When monoclinic TaNb₄N₅ (C2/m, no. 12) (external pressure of 10 GPa) is calculated with PBEsol, the density of states within about 0.2 eV of the Fermi energy is 0.396 states/eV per atom.